First-principles data

When a (11$\bar{2}$0)-oriented Ti$_2$ReNi$_2$Ga surface [P$\bar{3}$m1] is calculated with RPBE, the non-dissociative CO adsorption energy with the RPBE functional is -1.81 eV.